First-principles data

IrCo2V (P4/mmm) by r2SCAN -> maximum atomic magnetic moment μ_max 1.40 μB, magnetisation μ0M 0.42 T, magnitude of the spin polarisation of the Fermi-level density of states 73 %
AgTiO2 (C2/m) by r2SCAN+U -> density 5.99 g/cm³, energy relative to the most stable decomposition products 69 meV per atom, density of states at the Fermi level 0.12 per eV per atom
GaZnMn6Nb6Si4 (Pmm2) by r2SCAN -> maximum atomic magnetic moment μ_max 3.31 μB, magnetisation μ0M 0.74 T, magnitude of the spin polarisation of the Fermi-level density of states 46 %, energy advantage of parallel spin alignment over the best alternative arrangement 27 meV per magnetic atom
AgCu2AsS4 (I-42m) by HSE06 -> E_form -0.26 eV/atom
Mg3Co9Si16O39CNF9 (P1) by r2SCAN+U+rVV10 -> E_form -2.67 eV/atom
YScV2Ge2 (I4mm) by r2SCAN -> total magnetic moment per atom 0.00 Bohr magnetons per atom
trigonal cesium antimony bromide(10-10) surface by r2SCAN -> surface energy γ 0.10 J/m^2
MgFe3CuAs4 (P-43m) by r2SCAN -> modulus of elasticity in shear 13 GPa, Young's modulus of elasticity 37 GPa